Q: What does the study of adsorption in HSE06+D4 (starting from r2SCAN's structures) give for the (101) surface plane of AlZn2CuS4 (space group I-42m) (slab: large)?
A: The ΔE_ads(CO) at the HSE06-D4 level is -0.79 eV.